First-principles data

[r²SCAN+rVV10//rev-vdW-DF2] the reaction ZnCl* → Zn* + Cl* on Ru(0001) (remark: the same calculation in rev-vdW-DF2 missed its lab check): activation energy (E_a) relative to the adsorbed reactant state = 0.01 eV
[r²SCAN+rVV10] short-circuited Ir(111)/Hf₀.₅Zr₀.₅O₂(111)/Ir(111) capacitor with the film in the ferroelectric Pca2_1 phase, ordered alloy, 4 cation layers thick, Ir (fcc) strained to the film's in-plane lattice, single-domain state, abrupt interfaces, polarization zero at cubic fluorite, layer 1 on the negative bound-charge side (remark: not checked against measurements): out-of-plane polar cation–anion displacement δ_z in cation plane 1 = 0.14 Å, out-of-plane polar cation–anion displacement δ_z in cation plane 2 = 0.19 Å, out-of-plane polar cation–anion displacement δ_z in cation plane 3 = 0.17 Å, out-of-plane polar cation–anion displacement δ_z in cation plane 4 = 0.24 Å
[r2SCAN] amorphous In-Ga-O with In:Ga = 3:1, In atom (with a share of the trapped electrons; neighbours O at 2.09, 2.26, 2.29 and 2.35 Å; nearest metal Ga at 2.75 Å; 3.53 Å from the defect) at interstitial H (charge -1; as a hydroxyl; nearest metals In at 2.6 Å, Ga at 2.8 Å, Ga at 2.8 Å, In at 2.9 Å and Ga at 3.0 Å) (remark: not checked against measurements; a learned potential made the glass; it may ionize in a larger cell; metals trap two of the electrons, and in HSE06 such forms are almost never as stable as charge +1; without the cell's charged background, about 0.2 eV higher per unit of positive charge; with the core hole its sign may differ): In 1s BE shift (initial state only) vs. mean In BE of the defect-free film = 0.23 eV, initial-state In 1s core-level binding energy shift relative to the same atom in the defect-free structure = -0.13 eV
[ωB97X-D3(BJ)] intermediate formed when TaCl₅ undergoes gas-phase ligand exchange with BH₃ to yield TaHCl₄ and BH₂Cl, 2S+1 = 1, both reactant-side and product-side bonds present: B–Cl distance (bond formed in the reaction) = 1.95 Å, Mayer bond order of the new B–Cl bond made by the reaction = 0.73
[transition-state theory on HSE06-D3(BJ)//r²SCAN+rVV10] a-SiO₂ (4.1 OH/nm²), tetrakis(tert-butoxo)hafnium adsorbed on a full inhibitor layer of trimethoxy(propyl)silane (bound by Si(nPr)(OMe)3 + H* → SiC5H13O2* + CH4O; 2.8 per nm²), 1.45 nm² surface unit cell, gas-phase pressure of 10 Pa (remark: not checked against measurements; one patch of a glass that a learned potential made; the slab has a lower form; with estimated vibrations): log10 of the equilibrium fractional coverage by the intact molecule at 250 °C, ignoring reactions = -9.4
[transition-state theory on HSE06-D3(BJ)//r²SCAN+rVV10] model of the native oxide film on cobalt, wurtzite CoO(0001) with bridging OH at a surface density of 5.7 nm⁻², reaction [C6H6N]* + MoCl5 → Cl* + [C6H6N]MoCl4 at a full inhibitor layer of aniline (bound by aniline + OH* → C6H6N* + H2O; 3.6 per nm²), less one molecule per cell,, 1.40 nm² surface unit cell, gas-phase pressure of 10 Pa (remark: not checked against measurements; from a constrained structure, not a true saddle; its electronic state is in doubt; other bonds change too; the reference layer relaxed to a lower form; with estimated vibrations): log10 of the net rate per site in s⁻¹ at 400 °C, ignoring competing reactions = 4.1, log10 of the net rate per site in s⁻¹ at 550 °C, ignoring competing reactions = 4.0
[ωB97M-V//ωB97X-D3(BJ)] reactant complex of the gas-phase protolysis Pt(acac)2 + HCOOH → Pt(HCOO)(acac) + Hacac, singlet; Hacac: acetylacetone (enol), acac: acetylacetonate (remark: not checked against measurements): enthalpy relative to the separated reactants at 298 K = -37.2 kJ mol⁻¹
[r²SCAN+rVV10] unsupported (011) nanosheet comprising 8 cationic layers of orthorhombic Pca21-HfO₂, polar direction c, surface excess of 1 O per 37 Å² on each side, as peroxo species (remark: not checked against measurements; it may have no barrier to the lower form; only metastable): ⟨d_bond⟩ in cation layer 7 from the P+ face = 2.128 Å, ⟨d_bond⟩ in cation layer 8 from the P+ face = 2.087 Å
[optB88-vdW//rev-vdW-DF2] surface step IrCl(CO)₃* + B* → Ir(CO)₃* + BCl* on the (111) face of iridium (remark: this method puts whole depositions too far uphill): ΔE_r (each adsorbed species calculated separately) = -0.86 eV
[optB88-vdW//rev-vdW-DF2] adsorbed SiH₃N(CH₃)₂ on the silicon-terminated (210) surface of TiSi (indexed with b < c < a) (remark: the same calculation in rev-vdW-DF2 missed its lab check): E_ad (negative = bound) = -1.60 eV, reaction energy of formation from gaseous CH₄, NH₃, SiH₄ and H₂ = -0.02 eV
[rev-vdW-DF2//r²SCAN+rVV10] bare AlN(101̄0), neutral Zn atom on Al's site, surface supercell of 1.23 nm² (remark: r2SCAN+rVV10 missed its lab check; a carrier lies partly on the slab's underside): E_seg(6→surface), negative = favourable = -1.34 eV, subsurface segregation energy from layer 6 to layer 2, negative if favored = -0.01 eV, ΔE_seg(L6→L3), negative for favourable segregation = -0.39 eV, E_seg, 6th → 4th layer (negative if favorable) = -0.11 eV
[r²SCAN-D4//ωB97X-D3(BJ)] removal of one chlorine atom from an isolated TiCl₂Br molecule to leave TiClBr (remark: not checked against measurements): bond dissociation energy (BDE) at 0 K = 4.67 eV